With r2SCAN+SOC, we obtain for Hf substituting for Sc in Mg7Sc in Fm-3m (1 in 8) a density of states within about 0.4 eV of the Fermi level of 0.679 states/eV per atom.
Calculations on Pd13Sn2 in No. 2 with PBEsol yield a density of states within about 0.4 eV of the Fermi level of 1.020 states/eV per atom.